Simulation summary

HSE06 run on wurtzite AlN (space group P6_3mc, hexagonal), Ir substituting for Al finished: nearest-neighbour distance d_NN of Ir (neighbour: N), charge -1 = 2.10 angstrom, displacement of Ir from the lattice site in charge state -1 = 0.13 angstrom, nearest-neighbour distance d_NN of Ir (neighbour: N), charge -2 = 2.03 angstrom, displacement of Ir from the lattice site in charge state -2 = 0.46 angstrom, nearest-neighbour distance d_NN of Ir (neighbour: N), charge -3 = 2.07 angstrom, displacement of Ir from the lattice site in charge state -3 = 0.54 angstrom
HSE06-D3(BJ)//r2SCAN+rVV10 run on clean Si(100)-p(2×2) with buckled dimers, etch step (*Si)2(*SiCl)SiCl → (*Si)2SiCl2 + *Si (Cl moving from its neighbour; once the site has reacted with 1 Cl2), surface area of 1.18 nm² per cell (remark: r2SCAN+rVV10 missed its lab check on barriers; the product is barely a minimum) finished: activation energy of the reverse reaction = 0.01 eV
r2SCAN run on low quartz (SiO2), F substituting for O complexed with C substituting for Si, in the q = -1 charge state (remark: such values missed their lab check) finished: ΔE_B(O 1s) w.r.t. perfect bulk (initial-state approx., 1 atom, 1.8 Å from defect center) = -0.77 eV, ΔE_B(O 1s) w.r.t. perfect bulk (initial-state approx., 1 atom, 2.0 Å from defect center) = -0.72 eV, ΔE_B(O 1s) w.r.t. perfect bulk (initial-state approx., 1 atom, 2.4 Å from defect center) = -1.27 eV, ΔE_B(O 1s) w.r.t. perfect bulk (initial-state approx., 1 atom, 2.5 Å from defect center) = -0.74 eV, ΔE_B(O 1s) w.r.t. perfect bulk (initial-state approx., 1 atom, 2.6 Å from defect center) = -1.36 eV, ΔE_B(O 1s) w.r.t. perfect bulk (initial-state approx., 1 atom, 2.8 Å from defect center) = -1.83 eV
r2SCAN+rVV10 run on adsorbate-free rutile-type TiO2(110), ligand transfer O* + SOCl2 → O-SOCl* + Cl*, which hands Cl to a top Ti atom (originally bonded to 5 O), surface area of 1.15 nm² per cell (remark: not checked against measurements; sensitive to the slab's thickness) finished: reactant adsorption energy before reaction (negative means binding) = -1.04 eV, reaction energy with the separated reactants as the zero of energy = -2.11 eV
one-shot HSE06 on r2SCAN+rVV10 orbitals and geometries run on Pbcn Hf0.5Zr0.5O2 (100) slab in vacuum (2 cation layers), 4.9 x 5.7 x 5.2 Å reference cell for hkl, interleaved Hf and Zr planes, uncovered surfaces (remark: not checked against measurements) finished: relative energy of the parent bulk polymorph, referenced to bulk monoclinic P21/c = 82.2 meV per cation
transition-state theory on HSE06-D3(BJ)//r2SCAN+rVV10 run on H-covered Ge(001)-2×1, reaction H* + H* → H2(g) (recombinative desorption) at the two atoms of one dimer (Ge-H and Si-H), 2.56 nm² cell (remark: r2SCAN+rVV10 missed its lab check on barriers; a higher saddle may lie on the way; other bonds change too; the surface rearranged as it relaxed) finished: log k (base 10, s⁻¹), 300 °C = -5.4, log k (base 10, s⁻¹), 400 °C = -2.6, log k (base 10, s⁻¹), 500 °C = -0.5
RPBE//r2SCAN+rVV10 run on pristine Ru(0001) surface, reaction MoCl5 → MoCl4* + Cl* (dissociative adsorption), A = 1.01 nm² per surface cell (remark: not checked against measurements; its electronic state is in doubt; other bonds change too) finished: reaction energy with the separated reactants as the zero of energy, to the product = -3.49 eV
HSE06-D3(BJ)//r2SCAN+rVV10 run on Cu2O(100) with 5.6 bridging OH per nm² (a model of copper's native oxide), tetrakis(dimethylamido)hafnium adsorbed on a full inhibitor layer of 3-hexyne (bound by hexyne + H* → C6H11*; 2.8 per nm²), 1.43 nm² cell (remark: not checked against measurements) finished: energy of molecular adsorption, with negative values meaning bound = -0.60 eV